DFT results

| formula | symmetry | method | result |
|---|---|---|---|
| MoTc2PH2 | P-6m2 | GGA-PBEsol | logarithmic mean energy of the phonons that couple 25.6 meV; London penetration depth without defects 44 nm; coherence length without defects 437 nm; spread of the superconducting gap over the Fermi surface 67 %; product of λ and the phonons' mean square energy 679 meV²; thermodynamic critical field at 0 K 13 mT |
| LiPtTe | F-43m | GGA-PBEsol | logarithmic mean energy of the phonons that couple 9.4 meV; London penetration depth without defects 44 nm; coherence length without defects 344 nm; spread of the superconducting gap over the Fermi surface 23 %; product of λ and the phonons' mean square energy 152 meV² |
| LiRh6SiB3 | P-6m2 | GGA-PBEsol | logarithmic mean energy of the phonons that couple 20.4 meV; London penetration depth without defects 67 nm; coherence length without defects 209 nm; spread of the superconducting gap over the Fermi surface 60 %; product of λ and the phonons' mean square energy 367 meV² |
| La2Ni2In | Cmmm | GGA-PBEsol | logarithmic mean energy of the phonons that couple 9.3 meV; London penetration depth without defects 65 nm; coherence length without defects 329 nm; spread of the superconducting gap over the Fermi surface 51 %; product of λ and the phonons' mean square energy 69 meV² |